PBE gives HfZnO<sub>3</sub> (#161) a harmonic average of the effective mass of holes over crystal directions of 2.391 m0, a Voigt–Reuss–Hill shear modulus of 82.88 GPa, a VRH Young's modulus of 217.0 GPa, a stiffness matrix element C11 of 317.2 GPa, a stiffness matrix element C12 of 152.2 GPa and a stiffness matrix element C13 of 130.8 GPa. PBEsol predicts that Tl<sub>4</sub>K<sub>3</sub>CsO<sub>4</sub> (#1) has a polycrystalline longitudinal sound velocity of 2.395 km s⁻¹, an isotropic aggregate V<sub>S</sub> of 1.352 km s⁻¹ and a Debye temperature (elastic) of 154.2 K.